First-principles data

When rhombohedral Cs₂LiInCl₆ (R-3m, No. 166) is calculated with r²SCAN+rVV10, the distance to the next valence band is 0.01 eV.

We ran r²SCAN+rVV10 on monoclinic C₁₈H₁₈OSi (P2₁, No. 4) and found that its distance to the next valence band is 0.00 eV.